Calculated properties

r²SCAN run on Cs2MgZrO4 in #82 finished: magnetic moment = 0.00 Bohr magnetons per atom
r²SCAN run on ZrNi4Zn in F-43m finished: magnetic moment = 0.00 Bohr magnetons per atom
r²SCAN run on YAlS3 in #62 finished: magnetic moment = 0.00 Bohr magnetons per atom
r²SCAN run on CsPtGa2 in #166 finished: magnetic moment = 0.00 Bohr magnetons per atom
r²SCAN run on Hf9ZrInGa3C6Sb in #156 (remark: the magnetic order is undecided) finished: magnetic moment = 0.04 Bohr magnetons per atom
r²SCAN run on Sc5Hg2B8 in #166 finished: magnetic moment = 0.00 Bohr magnetons per atom
r²SCAN run on Y3PON4 in #140 finished: magnetic moment = 0.00 Bohr magnetons per atom
r²SCAN run on CsPt8Si8 in #89 finished: magnetic moment = 0.00 Bohr magnetons per atom
r2SCANh run on beryllium selenide in #12 finished: magnetic moment = 0.00 Bohr magnetons per atom
r2SCANh run on AgMg31Ti7NbN32 in #1 finished: magnetic moment = 0.00 Bohr magnetons per atom
r2SCAN+rVV10 run on NaSr2NiCl3 in #123 finished: magnetic moment = 0.00 Bohr magnetons per atom
r2SCAN+rVV10 run on Al5C3N in #194 finished: magnetic moment = 0.00 Bohr magnetons per atom
r2SCAN+rVV10 run on γ-gallium selenide finished: magnetic moment = 0.00 Bohr magnetons per atom
r²SCAN run on SrLaSiO3N in #62 finished: magnetic moment = 0.00 Bohr magnetons per atom
r2SCAN+rVV10 run on Ca4Bi9CdSbO30 in #143 finished: magnetic moment = 0.00 Bohr magnetons per atom
HSE06 run on palladium(II) selenide in #135 finished: magnetic moment = 0.00 Bohr magnetons per atom
r2SCAN+U run on Ni(VO)2(PO4)2 in #14 finished: magnetic moment = 0.00 Bohr magnetons per atom
r2SCAN+rVV10 run on ordered MgIn2Se0.5S3.5 in #8 finished: magnetic moment = 0.00 Bohr magnetons per atom
r²SCAN run on CaMgHf2N4 in #166 finished: magnetic moment = 0.00 Bohr magnetons per atom
r²SCAN run on CoPd2 in P63/mmc finished: magnetic moment = 0.92 Bohr magnetons per atom
r²SCAN run on VRe2 in #139 finished: magnetic moment = 0.00 Bohr magnetons per atom
r2SCAN+rVV10 run on YScRh2Te2 in I-42d finished: magnetic moment = 0.00 Bohr magnetons per atom
r2SCAN+rVV10 run on ThSb3N in #11 finished: magnetic moment = 0.00 Bohr magnetons per atom
r²SCAN run on CeRhPd6 in #123 (remark: the magnetic order is undecided) finished: magnetic moment = 0.12 Bohr magnetons per atom
HSE06+D3 run on Si4BiAsH4 in #160 finished: magnetic moment = 0.00 Bohr magnetons per atom
r²SCAN run on Pb4Zr3TiO12 in I4mm finished: magnetic moment = 0.00 Bohr magnetons per atom
r2SCAN+rVV10 run on cadmium indium selenide in #111 finished: magnetic moment = 0.00 Bohr magnetons per atom
r2SCAN+rVV10 run on K2Pt2V2OS7 in #31 finished: magnetic moment = 0.00 Bohr magnetons per atom
r²SCAN run on BaNiP in #194 finished: magnetic moment = 0.00 Bohr magnetons per atom
r2SCAN+rVV10 run on PdAlTe4 in #10 finished: magnetic moment = 0.00 Bohr magnetons per atom
revTPSS run on BiCuS in #62 finished: magnetic moment = 0.00 Bohr magnetons per atom
r2SCAN+rVV10 run on ordered Ca2Ge0.5Si0.5O4 in #11 finished: magnetic moment = 0.00 Bohr magnetons per atom